{"compound": "tetragonal NiCoTe2 (nickel cobalt telluride)", "space_group": "P-4m2, No. 115", "method": "r²SCAN", "remark": "With all its spins parallel, the crystal lies 38 meV per spin above this order in r2SCAN+rVV10, which is far less than in the model. So its spins don't follow the model, and none of these values can be relied on", "mean Co spin magnetic moment including the spin polarization it induces [Bohr magnetons]": 1.91}
{"compound": "CaCoF4", "space_group": "I4/mcm", "method": "r2SCAN+U", "mean Co spin magnetic moment including the spin polarization it induces [Bohr magnetons]": 3}